Simulation summary

Crystal  Space group  System  Functional  Result
Nowotny–Juza lithium zinc phosphide  -  Pb substituting for Li (Pb_Li), site fraction 1/16  DFT (LDA)  ΔE_sub 5.03 eV
In₃PSb₂  No. 156  -  DFT-PBEsol  N(E) within ~0.4 eV of EF 0.073 states/eV per atom